We ran PBEsol ΔSCF on r2SCAN+rVV10 geometries on a surface Ta atom (bonded to 5 N, and to C of the adsorbate; 0.6 Å below the adsorbate-free surface's top heavy atom; one of 2 alike) beside reacted CF (split into C (on N and Ta) and F (on Ta)) on bare cubic TaN(100), distorted (coverage 0.65 per nm²) (remark: its lab check passed, but had no case like this; the thin slab distorts; the surface is metastable, as it has a lower form; the slab is probably too thin, so it may be 0.4 eV off; other products may be lower) and found that its Ta 4f7/2 core-level shift with respect to the substrate line is -0.10 eV.